According to PBEsol, orthorhombic SnPbSb2O4Cl2 [Amm2] has a hole mass (harmonic mean over directions) of 1.039 m_e, a shear modulus (Hill average) of 27.22 GPa, a Young's modulus (Hill average) of 70.54 GPa, a highest zone-centre vibration of the computed cell of 554.0 cm⁻¹, a Poisson's ratio (Hill average) of 0.296 and a longitudinal speed of sound in a polycrystal of 3.803 km/s. According to BEEF-vdW, CoNbGe2 [P4/nmm] (remark: doubtful: it includes the strain energy of another functional's geometry) has a formation energy of -0.26 eV/atom. According to HSE12s, the tetragonal Mg2Au3Bi (110) surface [P4/mmm] (9.4 Å film) has a computed band gap of 0.00 eV. According to LDA, orthorhombic Mn2Co2Ni2Au2N [Fmmm] (remark: doubtful: it includes the strain energy of another functional's geometry) has a formation energy of -0.04 eV/atom. At the r2SCAN level, Hf substituting for Ta (11-fold site) in TaRuB [Pmma] (1 in 12) shows a substitution energy of -0.83 eV. At the LDA level, the hexagonal Li2ZnSi (0001) surface [P6_3/mmc] (16.3 Å film) shows a density of states within about 0.2 eV of the Fermi level of 0.095 states/eV per atom. According to HSE06, orthorhombic Sr2CeO4 [Pbam] has a computed band gap of 4.32 eV. According to r2SCAN, a nanosheet of CaHI has an electron affinity of 2.48 eV. At the LDA level, a nanosheet of rhombohedral WSTe [R3m] (2 layers) (remark: doubtful) shows an ionization potential of 3.46 eV. According to MACE-MPA-0 (machine-learned potential), In3GaP2Sb2 [P3m1] has an elastic constant C44 of 21.03 GPa, a Poisson's ratio (Hill average) of 0.311 and a Vickers hardness (empirical estimate) of 3.480 GPa. At the HSE06 level, Bi substituting for Ge (Bi(Ge)) in hexagonal Hf3Ti2Ge3 [P6_3/mcm] (1 in 12) shows a density of states within about 0.4 eV of the Fermi level of 0.394 states/eV per atom. According to r²SCAN+rVV10, the trigonal Ga2PSb (11-20) surface [P3m1] (4.1 Å film) has an ionization potential of 5.60 eV. According to PBEsol, monoclinic MgPb7S8 [C2/m] has an electron effective mass of 0.20 m_e. At the HSE06 level, the trigonal Ca2SF2 (11-20) surface [P-3m1] (9.7 Å film) shows an ionization potential of 5.22 eV. According to vdW-DF-cx, a sheet of PbO [P63mc] (2 layers) has an electron effective mass of 0.61 m_e. At the HSE06 level, the (001) surface of V11Ir [Immm] (12.5 Å film) (remark: doubtful: it includes the strain energy of another functional's geometry) shows a surface energy of 2.98 J/m2.